{"compound": "ZB GaAs", "system": "molybdenum in an interstitial position, lowest-energy structure taken separately for each charge", "method": "hybrid DFT (HSE06)", "relaxation volume (charge 0) [Å³]": 6.2, "slope of the formation energy with tensile biaxial strain in the (001) plane (charge 0) [meV/%]": -32, "slope of the formation energy with tensile strain under uniaxial stress along [110] (charge 0) [meV/%]": -16}
{"compound": "zircon-type ZrSiO4", "system": "platinum in an interstitial position, at the global minimum of its migration energy profile", "method": "hybrid DFT (HSE06)", "remark": "a rival form or path lies close; not checked against measurements", "relaxation volume (charge 0) [Å³]": 12.0}
{"compound": "wurtzite GaN", "system": "arsenic-for-nitrogen substitution neighboring a cadmium-for-gallium substitution, lowest-energy structure taken separately for each charge", "method": "DFT (r2SCAN)", "remark": "not checked against measurements", "relaxation volume (charge 0) [Å³]": 23.7, "slope of the formation energy with tensile biaxial strain in the (001) plane (charge 0) [meV/%]": -398, "slope of the formation energy with tensile strain under uniaxial stress along [100] (charge 0, minimum over orientations) [meV/%]": -194, "slope of the formation energy with tensile strain under uniaxial stress along [100] (charge 0, maximum over orientations) [meV/%]": -105}
{"compound": "alpha-Al2O3", "system": "calcium-for-aluminum substitution neighboring an oxygen monovacancy, lowest-energy structure taken separately for each charge", "method": "DD-r²SCAN", "remark": "not checked against measurements", "relaxation volume (charge +1, Fermi level at the valence band top) [Å³]": 9.3, "relaxation volume (charge +1, Fermi level at the conduction band bottom) [Å³]": 17.3, "slope of the formation energy with tensile biaxial strain in the (001) plane (charge +1, Fermi level at the valence band top) [meV/%]": -229, "slope of the formation energy with tensile strain under uniaxial stress along [100] (charge +1, Fermi level at the valence band top, minimum over orientations) [meV/%]": -124, "slope of the formation energy with tensile strain under uniaxial stress along [100] (charge +1, Fermi level at the valence band top, maximum over orientations) [meV/%]": -17}
{"compound": "MgO", "space_group": "Fm-3m", "system": "Al on Mg's site next to B on Mg's site, in its lowest form at each charge", "method": "DD-r²SCAN", "remark": "not checked against measurements", "relaxation volume (charge +1, Fermi level at the valence band top) [Å³]": -2.5, "relaxation volume (charge +1, Fermi level at the conduction band bottom) [Å³]": 7.9}
{"compound": "ordered Hf0.5Zr0.5O2", "space_group": "Pc, No. 7", "system": "lanthanum-for-hafnium substitution neighboring a titanium-for-hafnium substitution, ordered alloy, lowest-energy configuration for each charge state", "method": "DFT (r2SCAN)", "remark": "not checked against measurements", "relaxation volume (charge -1, Fermi level at the valence band top) [Å³]": 11.7, "relaxation volume (charge -1, Fermi level at the conduction band bottom) [Å³]": 9.6, "slope of the formation energy with tensile biaxial strain in the (001) plane (charge -1, Fermi level at the valence band top) [meV/%]": -203, "slope of the formation energy with tensile strain under uniaxial stress along [100] (charge -1, Fermi level at the valence band top) [meV/%]": -57}